First-principles data

Q: What does r2SCAN give for F_O in a-InGaZnO4 (remark: a learned potential made the glass; not checked against measurements)?
A: The standard deviation over sites of the reaction energy of filling the O vacancy (from ½F2, charge 0 when empty and +1 when filled, Fermi level at the conduction band minimum) is 0.39 eV and the standard deviation over sites of the reaction energy of filling the O vacancy (from ½F2, charge +2 when empty and +1 when filled, Fermi level at the conduction band minimum) is 0.46 eV.